Calculated properties

1. aqueous conversion of [Fe(OH)4]²⁻ (tetrahedral, quintet) to [Fe(OH)4(H2O)]²⁻ (trigonal bipyramidal, quintet), liquid water as the balancing species: ωB97M-V/SMD//B3LYP-D4 with 12 explicit outer waters and a learned potential's vibrations (remark: not checked against measurements; unsure by about 10 kJ/mol) change in standard Gibbs free energy at 25 °C 7.0 kJ mol⁻¹
2. aqueous conversion of [Ni(C6H15NO3)(H2O)2]²⁺ (octahedral, triplet, ligand bound by 3 alcohol OH and 1 amine N, protonated at coordinated alcohol O ×3) to [Ni(C6H15NO3)(H2O)4]²⁺ (octahedral, triplet, ligand bound by 1 alcohol OH and 1 amine N, protonated at alcohol O ×2 and coordinated alcohol O), balanced by liquid water; ligand, in any protonation state: triethanolamine: ωB97M-V/SMD//B3LYP-D4 with no outer waters (remark: not checked against measurements) change in standard Gibbs free energy at 25 °C 36.9 kJ mol⁻¹
3. the aqueous conversion of [Ge(HO2)(OH)5]²⁻ (octahedral, singlet, ligand bound by 1 O, protonated at O) to [GeO(HO2)(OH)3]²⁻ (trigonal bipyramidal, singlet, ligand bound by 1 O, protonated at O), balanced by liquid water; ligand, in any protonation state: peroxide: LC-ωPBE-D3(BJ)/SMD//B3LYP-D4 with no outer waters (remark: not checked against measurements) change in standard Gibbs free energy at 25 °C 11.0 kJ mol⁻¹
4. aqueous conversion of [In(OH)2(H2O)4]⁺ (octahedral, singlet) to [In(OH)2(H2O)5]⁺ (pentagonal bipyramidal, singlet), liquid water as the balancing species: LC-ωPBE-D3(BJ)/SMD//B3LYP-D4 with no outer waters (remark: not checked against measurements) change in standard Gibbs free energy at 25 °C 20.3 kJ mol⁻¹
5. aqueous conversion of [Bi(H2O)8]³⁺ (square antiprismatic, singlet) to [Bi(H2O)9]³⁺ (tricapped trigonal prismatic, singlet), liquid water as the balancing species: ωB97M-V/SMD//B3LYP-D4 with no outer waters (remark: not checked against measurements) change in standard Gibbs free energy at 25 °C 1.1 kJ mol⁻¹
6. the aqueous conversion of [MoO2(C6H5O2)2] (distorted octahedral, singlet, ligand bound by 2 phenolic O and 2 phenolic OH, protonated at coordinated phenolic O ×2) to [MoO(C6H4O2)(C6H5O2)(OH)] (octahedral, singlet, ligand bound by 3 phenolic O and 1 phenolic OH, protonated at coordinated phenolic O), balanced by liquid water; ligand, in any protonation state: catecholate: ωB97M-V/SMD//B3LYP-D4 with no outer waters (remark: not checked against measurements) change in standard Gibbs free energy at 25 °C 7.6 kJ mol⁻¹
7. formation of trigonal bipyramidal [MoO2Cl2(H2O)] (singlet) from distorted octahedral [MoO2Cl2(H2O)2] (singlet) in water, liquid water as the balancing species: LC-ωPBE-D3(BJ)/SMD//B3LYP-D4 with no outer waters (remark: not checked against measurements) change in standard Gibbs free energy at 25 °C 17.4 kJ mol⁻¹
8. the aqueous conversion of [Ta(NO2)(OH)4(H2O)] (distorted octahedral, singlet, ligand bound by 1 O) to [Ta(NO2)(OH)4] (octahedral, singlet, ligand bound by 2 O), balanced by liquid water; ligand, in any protonation state: nitrite: LC-ωPBE-D3(BJ)/SMD//B3LYP-D4 with no outer waters (remark: not checked against measurements) change in standard Gibbs free energy at 25 °C 8.6 kJ mol⁻¹
9. aqueous conversion of [GeCl3(OH)2]⁻ (trigonal bipyramidal, singlet) to [GeCl3(OH)2(H2O)]⁻ (octahedral, singlet), liquid water as the balancing species: PBE0-D3(BJ)/SMD//B3LYP-D4 with no outer waters (remark: not checked against measurements) change in standard Gibbs free energy at 25 °C 32.4 kJ mol⁻¹
10. the aqueous conversion of [Ce(OH)2(H2O)5]⁺ (distorted capped trigonal prismatic, doublet) to [Ce(OH)2(H2O)4]⁺ (octahedral, doublet), balanced by liquid water: ωB97M-V/SMD//B3LYP-D4 with no outer waters (remark: not checked against measurements) change in standard Gibbs free energy at 25 °C -2.8 kJ mol⁻¹
11. the aqueous conversion of [Ti(HCO3)(OH)3(H2O)2] (distorted octahedral, singlet, ligand bound by 1 O, protonated at O) to [TiO(HCO3)(OH)(H2O)2] (square pyramidal, singlet, ligand bound by 1 O, protonated at O), balanced by liquid water; ligand, in any protonation state: carbonate: ωB97M-V/SMD//B3LYP-D4 with no outer waters (remark: not checked against measurements) change in standard Gibbs free energy at 25 °C 11.0 kJ mol⁻¹
12. the aqueous conversion of [Cd(C2H8N2)(H2O)4]²⁺ (octahedral, singlet, ligand bound by 2 amine N) to [Cd(C2H8N2)(H2O)3]²⁺ (trigonal bipyramidal, singlet, ligand bound by 2 amine N), balanced by liquid water; ligand, in any protonation state: ethylenediamine: PBE0-D3(BJ)/SMD//B3LYP-D4 with no outer waters (remark: not checked against measurements) change in standard Gibbs free energy at 25 °C 4.3 kJ mol⁻¹
13. aqueous conversion of [Sc(OH)2(H2O)4]⁺ (octahedral, singlet) to [Sc(OH)2(H2O)5]⁺ (pentagonal bipyramidal, singlet), liquid water as the balancing species: ωB97M-V/SMD//B3LYP-D4 with 12 explicit outer waters and a learned potential's vibrations (remark: not checked against measurements; unsure by about 10 kJ/mol) change in standard Gibbs free energy at 25 °C 18.0 kJ mol⁻¹
14. aqueous conversion of [Zr(H2PO2)(OH)3(H2O)2] (distorted octahedral, singlet, ligand bound by 1 O) to [Zr(H2PO2)(OH)3(H2O)] (trigonal bipyramidal, singlet, ligand bound by 1 O), balanced by liquid water; ligand, in any protonation state: hypophosphite: PBE0-D3(BJ)/SMD//B3LYP-D4 with no outer waters (remark: not checked against measurements) change in standard Gibbs free energy at 25 °C 18.9 kJ mol⁻¹
15. aqueous conversion of [In(C9H6NO)(H2O)4]²⁺ (octahedral, singlet, ligand bound by 1 phenolic O and 1 ring N) to [In(C9H6NO)(H2O)5]²⁺ (pentagonal bipyramidal, singlet, ligand bound by 1 phenolic O and 1 ring N), balanced by liquid water; ligand, in any protonation state: 8-hydroxyquinolinate: LC-ωPBE-D3(BJ)/SMD//B3LYP-D4 with no outer waters (remark: not checked against measurements; a structure keeps a stray imaginary mode) change in standard Gibbs free energy at 25 °C 23.9 kJ mol⁻¹
16. aqueous conversion of [Mn(C3H4N2)(OH)(H2O)4]⁺ (distorted octahedral, sextet, ligand bound by 1 ring N, protonated at ring N) to [Mn(C3H4N2)(OH)(H2O)3]⁺ (trigonal bipyramidal, sextet, ligand bound by 1 ring N, protonated at ring N), balanced by liquid water; ligand, in any protonation state: imidazole: r2SCAN-D4/SMD//B3LYP-D4 with no outer waters (remark: not checked against measurements) change in standard Gibbs free energy at 25 °C -4.8 kJ mol⁻¹
17. aqueous conversion of [Pb(NO3)(OH)(H2O)2] (roughly square pyramidal, singlet, ligand bound by 2 O) to [Pb(NO3)(OH)(H2O)] (seesaw, singlet, ligand bound by 2 O), balanced by liquid water; ligand, in any protonation state: nitrate: r2SCAN-D4/SMD//B3LYP-D4 with no outer waters (remark: not checked against measurements) change in standard Gibbs free energy at 25 °C -4.6 kJ mol⁻¹
18. aqueous conversion of [Sn(HPO4)(H2O)3] (distorted seesaw, singlet, ligand bound by 1 phosphoryl O, protonated at phosphoryl O) to [Sn(H2PO4)(OH)(H2O)2] (seesaw, singlet, ligand bound by 1 phosphoryl O, protonated at phosphoryl O ×2), balanced by liquid water; ligand, in any protonation state: phosphate: LC-ωPBE-D3(BJ)/SMD//B3LYP-D4 with no outer waters (remark: not checked against measurements) change in standard Gibbs free energy at 25 °C -3.0 kJ mol⁻¹
19. the aqueous conversion of [Ni(SO4)(OH)(H2O)4]⁻ (octahedral, triplet, ligand bound by 1 sulfuryl O) to [Ni(SO4)(OH)(H2O)3]⁻ (square pyramidal, triplet, ligand bound by 1 sulfuryl O), balanced by liquid water; ligand, in any protonation state: sulfate: PBE0-D3(BJ)/SMD//B3LYP-D4 with no outer waters (remark: not checked against measurements) change in standard Gibbs free energy at 25 °C 3.4 kJ mol⁻¹
20. aqueous conversion of [Fe(H2NSO3)(H2O)5]²⁺ (octahedral, sextet, ligand bound by 1 sulfuryl O) to [Fe(H2NSO3)(H2O)5]²⁺ (octahedral, sextet, ligand bound by 1 amide N), ligand, in any protonation state: sulfamate: ωB97M-V/SMD//B3LYP-D4 with no outer waters (remark: not checked against measurements) change in standard Gibbs free energy at 25 °C 21.7 kJ mol⁻¹
21. aqueous conversion of [Ga(C10H12N2O8)]⁻ (distorted octahedral, singlet, ligand bound by 2 amine N and 4 carboxyl O) to [Ga(C10H12N2O8)(H2O)]⁻ (octahedral, singlet, ligand bound by 2 amine N and 3 carboxyl O), balanced by liquid water; ligand, in any protonation state: ethylenediaminetetraacetate: LC-ωPBE-D3(BJ)/SMD//B3LYP-D4 with no outer waters (remark: not checked against measurements) change in standard Gibbs free energy at 25 °C 28.9 kJ mol⁻¹
22. aqueous conversion of [Hf(C2H4NO2)(OH)4]⁻ (distorted octahedral, singlet, ligand bound by 1 amine N and 1 carboxyl O) to [Hf(C2H4NO2)(OH)4(H2O)]⁻ (octahedral, singlet, ligand bound by 1 carboxyl O), balanced by liquid water; ligand, in any protonation state: glycinate: PBE0-D3(BJ)/SMD//B3LYP-D4 with no outer waters (remark: not checked against measurements) change in standard Gibbs free energy at 25 °C 25.0 kJ mol⁻¹
23. conversion of singlet octahedral [AlF(OH)(H2O)4]⁺ to singlet trigonal bipyramidal [AlF(OH)(H2O)3]⁺ in aqueous solution, liquid water as the balancing species: ωB97M-V/SMD//B3LYP-D4 with no outer waters (remark: not checked against measurements) change in standard Gibbs free energy at 25 °C 11.3 kJ mol⁻¹
24. the aqueous conversion of [Ce(SO4)(H2O)7]⁺ (dodecahedral, doublet, ligand bound by 1 sulfuryl O) to [Ce(SO4)(H2O)7]⁺ (capped square antiprismatic, doublet, ligand bound by 2 sulfuryl O), ligand, in any protonation state: sulfate: PBE0-D3(BJ)/SMD//B3LYP-D4 with no outer waters (remark: not checked against measurements) change in standard Gibbs free energy at 25 °C 8.7 kJ mol⁻¹
25. aqueous conversion of [MoO3(C3H2O4)(H2O)]²⁻ (distorted octahedral, singlet, ligand bound by 2 carboxyl O) to [MoO3(C3H2O4)(H2O)]²⁻ (octahedral, singlet, ligand bound by 2 carboxyl O), ligand, in any protonation state: malonate: LC-ωPBE-D3(BJ)/SMD//B3LYP-D4 with no outer waters (remark: not checked against measurements) change in standard Gibbs free energy at 25 °C 7.6 kJ mol⁻¹
26. aqueous conversion of [NbO(OH)4(H2O)]⁻ (distorted octahedral, singlet) to [NbO(OH)4]⁻ (square pyramidal, singlet), liquid water as the balancing species: ωB97M-V/SMD//B3LYP-D4 with no outer waters (remark: not checked against measurements) change in standard Gibbs free energy at 25 °C -2.8 kJ mol⁻¹
27. aqueous conversion of [GaCl(H2O)5]²⁺ (octahedral, singlet) to [GaCl(H2O)4]²⁺ (trigonal bipyramidal, singlet), liquid water as the balancing species: ωB97M-V/SMD//B3LYP-D4 with no outer waters (remark: not checked against measurements) change in standard Gibbs free energy at 25 °C 27.3 kJ mol⁻¹
28. aqueous conversion of [Mn(SO4)(H2O)5] (octahedral, sextet, ligand bound by 1 sulfuryl O) to [Mn(SO4)(H2O)4] (trigonal bipyramidal, sextet, ligand bound by 1 sulfuryl O), balanced by liquid water; ligand, in any protonation state: sulfate: r2SCAN-D4/SMD//B3LYP-D4 with no outer waters (remark: not checked against measurements) change in standard Gibbs free energy at 25 °C 16.8 kJ mol⁻¹
29. the aqueous conversion of [Fe(C2H4NO2)2(H2O)2]⁺ (octahedral, sextet, ligand bound by 2 amine N and 2 carboxyl O) to [Fe(C2H4NO2)(C2H5NO2)(OH)(H2O)3]⁺ (octahedral, sextet, ligand bound by 1 amine N and 1 carboxyl O, protonated at amine N), balanced by liquid water; ligand, in any protonation state: glycinate: ωB97M-V/SMD//B3LYP-D4 with no outer waters (remark: not checked against measurements) change in standard Gibbs free energy at 25 °C 29.8 kJ mol⁻¹
30. aqueous conversion of [Hf(NO3)(OH)(H2O)5]²⁺ (dodecahedral, singlet, ligand bound by 2 O) to [Hf(NO3)(OH)(H2O)6]²⁺ (tricapped trigonal prismatic, singlet, ligand bound by 2 O), balanced by liquid water; ligand, in any protonation state: nitrate: LC-ωPBE-D3(BJ)/SMD//B3LYP-D4 with no outer waters (remark: not checked against measurements) change in standard Gibbs free energy at 25 °C 19.4 kJ mol⁻¹
31. aqueous conversion of [Zn(C2H7NO)(H2O)4]²⁺ (octahedral, singlet, ligand bound by 1 alcohol OH and 1 amine N, protonated at coordinated alcohol O) to [Zn(C2H7NO)(H2O)5]²⁺ (octahedral, singlet, ligand bound by 1 amine N, protonated at alcohol O), balanced by liquid water; ligand, in any protonation state: ethanolamine: PBE0-D3(BJ)/SMD//B3LYP-D4 with no outer waters (remark: not checked against measurements) change in standard Gibbs free energy at 25 °C 18.5 kJ mol⁻¹
32. aqueous conversion of [Zn(C2H4NO2)(H2O)4]⁺ (octahedral, singlet, ligand bound by 1 amine N and 1 carboxyl O) to [Zn(C2H4NO2)(H2O)2]⁺ (tetrahedral, singlet, ligand bound by 1 amine N and 1 carboxyl O), balanced by liquid water; ligand, in any protonation state: glycinate: ωB97M-V/SMD//B3LYP-D4 with no outer waters (remark: not checked against measurements) change in standard Gibbs free energy at 25 °C 18.8 kJ mol⁻¹